Simulation summary

We ran r2SCAN meta-GGA on Y2Rh4In3 [Cmce, #64] and found that its formation energy is -0.7 eV per atom.

When ZrRuRhAl [F-43m] is calculated with r2SCAN meta-GGA, the formation energy is -1.0 eV per atom.

When La4RhPt [C2/c] is calculated with r2SCAN meta-GGA, the formation energy is -0.7 eV per atom.

We ran r2SCAN meta-GGA on SrPd3Se4 [Pm-3n, #223] and found that its formation energy is -0.8 eV per atom.

We ran r2SCAN meta-GGA on YRhZn3 [P2_1/m, #11] and found that its formation energy is -0.5 eV per atom.

We ran r2SCAN meta-GGA on Mg7Al [Fm-3m] and found that its formation energy is 0.0 eV per atom.

When Rb3Ag2CeF9 [P-3m1, #164] is calculated with r2SCAN meta-GGA, the formation energy is -2.8 eV per atom.

When Ba3Zn4Si4 [Immm, #71] is calculated with r2SCAN meta-GGA, the formation energy is -0.4 eV per atom.

When Pd3Bi2Se [C2/c, #15] is calculated with r2SCAN meta-GGA, the formation energy is -0.2 eV per atom.

We ran r2SCAN+rVV10 on BaAu2SnSe3S [P1, #1] and found that its formation energy is -0.8 eV per atom.

We ran r2SCAN meta-GGA on Zr6RuCu5 [Cmmm, #65] and found that its formation energy is -0.2 eV per atom.

When Rb2Ag3PaBr12 [R-3m] is calculated with r2SCAN+rVV10, the formation energy is -1.1 eV per atom.

When CsRbPaBr6 [P-31c] is calculated with r2SCAN+rVV10, the formation energy is -1.9 eV per atom.

When Ag4SeF2 [Fdd2, #43] is calculated with r2SCAN meta-GGA, the formation energy is -0.7 eV per atom.

When ScMg2Pd9 [P4/mmm] is calculated with r2SCAN meta-GGA, the formation energy is -0.6 eV per atom.

When C13H19NO3 [P2_1, #4] is calculated with r2SCAN+rVV10, the formation energy is -0.2 eV per atom.